First-principles data

compound, space group, case, theory, surface energy [J/m2]
cesium tungstate, C2/m, (001) facet, r²SCAN+rVV10, 0.2
LiNbN2, R-3m, (10-14) facet, r²SCAN, 0.9
CoSn-type NiIn, -, "(30-31) facet, no spin", r²SCAN, 1.4
Cs10SbAsS8Cl4, Imm2, (101) surface, r²SCAN, 0.1
LaPO, P21/m, (10-1) surface, r²SCAN, 0.8
ScAg2, I4/mmm, (103) surface, r²SCAN+rVV10, 1.7
Fe2Co5Si, Pbam, (001) surface, r²SCAN, 2.5
cubic perovskite cesium magnesium fluoride, -, (211) facet, r²SCAN, 0.4
LuSiB, P-6m2, (10-11) facet, GGA-PBEsol, 1.6
MgRh2Ge, Fm-3m, (221) facet, r²SCAN+rVV10, 1.8
Li3Tm4Te8, P-3m1, "(0001) facet, another cut", r²SCAN+rVV10, 0.5
Zr5Ge3, P63/mcm, (11-22) surface, r²SCAN, 1.8
K2Y4Cu4Se9, C2/m, (100) facet, r²SCAN, 0.4
rutile SnO2, P42/mnm, (110) surface, r²SCAN+U, 1.4
Y6Cu2Ag, P-62m, (10-10) facet, r²SCAN+rVV10, 1.3
europium(II) hydride, Pnma, (111) facet, r²SCAN, 0.7
Tm3Ir2Si3, Cmcm, (001) facet, r²SCAN, 1.5
PbLa2Te4, I-42d, (211) facet, r²SCAN, 0.4
LaAl2, P6/mmm, (11-22) surface, r²SCAN, 1.1
cation-ordered wurtzite Zn3WN4, -, (110) facet, r²SCAN, 1.0
BaSm2FeS5, I4/mcm, (102) facet, r²SCAN, 0.6
copper strontium tin selenide, I-4, (101) facet, r²SCAN, 0.2
Hg2SnSiAs4, I-4, (114) surface, r²SCAN+rVV10, 0.7
ScCuPb, P63mc, (0001) facet, r²SCAN, 1.3